Computed values

According to GGA-PBEsol, ZrV5 [Cmmm] (remark: without LO-TO splitting) has a highest zone-center phonon frequency of 265 cm-1.

At the r²SCAN level, Ti5MoAu2 [P-4m2] shows a density of states within about 0.2 eV of the Fermi level of 0.752 states/eV per atom.

According to HSE, VRuAuZn [F-43m] has a calculated band gap of 0.00 eV.

At the GGA-PBEsol level, WCoPt [Imm2] (+1% uniaxial deformation along [010]) (remark: without LO-TO splitting) shows a highest zone-center phonon frequency of 232 cm-1.

According to HSE03, MnAl2 [P4/mmm] has a net magnetic moment of 1.00 μB/atom.

According to PBEsol+SOC, PtIrCu2 [Fm-3m] has a calculated band gap of 0.00 eV.

According to PET-MAD-S 1.6 (machine-learned potential), Ga2AlN3 [P3m1] (under 20 GPa) has a mean lattice thermal conductivity at 300 K of 201.6 W/(m K), a lattice thermal conductivity across the c axis at 300 K of 222.3 W/(m K), a lattice thermal conductivity along the c axis at 300 K of 160.3 W/(m K) and a mean lattice thermal conductivity at 300 K with a single isotope of each element of 232.7 W/(m K).

According to r²SCAN, CdGa2Se2Te2 [C2] has a mean distance from Ga to its 4 nearest neighbours of 2.531 Å.

At the GGA-PBEsol level, Rb2AuInBr4 [P2/m] shows a formation energy of -1.05 eV/atom.

At the PET-OMat-S (machine-learned potential) level, SnPbTe2 [R-3m] shows a formation energy of -0.35 eV/atom.

According to MACE-MPA-0 (machine-learned potential), BaMn2Sn2 [I4/mmm] (remark: without LO-TO splitting) has a highest zone-center phonon frequency of 167 cm-1.

At the SevenNet-l3i5+D3(BJ) (machine-learned potential) level, H2Sb2ZrO6 [P-3m1] (remark: without LO-TO splitting) shows a highest zone-center phonon frequency of 1938 cm-1.

According to HSE, HfZr2Cu [P4/mmm] (fixed HfZr2Ag cell) has a density of states within about 0.2 eV of the Fermi level of 0.541 states/eV per atom and a mean Fermi velocity of 3.022 10⁵ m/s.

According to rev-vdW-DF2, 2H-WSe2 [P63/mmc] has a lowest optical phonon at the zone centre (negative if imaginary) of 14.64 cm⁻¹.

According to r²SCAN, Be4ZnSe5 [I-4m2] has a hole mass (harmonic mean over directions) of 0.410 m_e.

According to rVV10, MnMo3S8 [R-3m] (remark: doubtful: the cell and its end members may not have kept one structure) has an energy of mixing from MnS2 and MoS2 in the R-3m structure of 42.76 meV/atom.

According to r²SCAN, V2Os3 [I4/mmm] has a density of 16.19 g/cm³, a mean distance to the nearest neighbour of 2.528 Å and a mean distance from Os to its 8 nearest neighbours of 2.661 Å.

According to GGA-PBEsol, Ba2LaSbO6 [Fm-3m] has a density of 6.532 g/cm³, a mean distance to the nearest neighbour of 2.239 Å, a lattice constant a of 8.626 Å and a mean distance from the La site to its 6 nearest neighbours of 2.319 Å.

At the mBJ level, In2Ga2AlN5 [R3m] shows a mean electron effective mass of 0.19 m_e.

According to HSE, YCuOSe [P4/nmm] (under 5 GPa) has a volume of 15.6 Å³/atom.

At the HSE03+SOC level, CaAl2Te4 [Cccm] shows a calculated band gap of 1.82 eV.

At the GGA-PBEsol level, YZrInGa [P4mm] shows a bulk modulus of 86 GPa.

At the LDA level, Hf2VW [Fm-3m] (on the lattice of Nb2VW) shows a calculated band gap of 0.00 eV.

At the PET-OMAD-S (machine-learned potential) level, KTlSeS [Ima2] shows a shear modulus (Hill average) of 10.89 GPa, a Young's modulus (Hill average) of 28.06 GPa, a highest zone-centre vibration of the computed cell of 266.6 cm⁻¹, an energy of mixing from KTlSe2 and KTlS2 in the I4/mcm structure of 5.382 meV/atom, a Poisson's ratio (Hill average) of 0.289 and a longitudinal speed of sound in a polycrystal of 2.593 km/s.

According to GGA-PBEsol, La2AsSe [P4/mmm] (remark: without LO-TO splitting) has a highest zone-center phonon frequency of 179 cm-1.

At the HSE level, BaCuSn3 [I4mm] ((100) biaxial strain, ε = +0.5%) (remark: without LO-TO splitting) shows a highest zone-center phonon frequency of 167 cm-1.

At the SOGGA level, Mg2Sn2P3As [C2] ((001) biaxial strain, ε = +2.25%) shows an energy relative to the unstrained cell of 6.781 meV/atom and a mean in-plane stress, positive in tension of 1.908 GPa.

According to BEEF-vdW, Ir5LiAl4 [P4/mmm] has a density of states within about 0.2 eV of the Fermi level of 0.267 states/eV per atom.

In the lab, unstrained BeO (P63mc) shows a thermal conductivity of 2.1 W/(cm K) (ceramic, 98% BeO) and a thermal conductivity of 272 W/(m K) (ceramic, 300 K, 2% porosity). In the lab, unstrained BeO (bromellite, P63mc) shows a thermal conductivity of 370 W/(m K) (in the basal plane). According to GGA-PBEsol, wurtzite BeO ((10-10) biaxial strain, ε = -1%) has a lowest optical phonon at the zone centre (negative if imaginary) of 323.2 cm⁻¹, a mean lattice thermal conductivity at 300 K of 389.9 W/(m K), a lattice thermal conductivity across the c axis at 300 K of 386.8 W/(m K), a lattice thermal conductivity along the c axis at 300 K of 395.9 W/(m K) and a mean lattice thermal conductivity at 300 K with a single isotope of each element of 397.9 W/(m K).

At the M06-HF level, GaAl6BN8 [P-4m2] ((001) biaxial strain, ε = +2%) shows a calculated band gap of 9.68 eV.

According to GGA-PBEsol, BiGaWO6 [P312] (remark: doubtful: two programs disagree under PBEsol) has a lowest optical phonon at the zone centre (negative if imaginary) of -58.25 cm⁻¹.

At the HSE level, NaHSeO4 [I-4] shows a calculated band gap of 5.18 eV.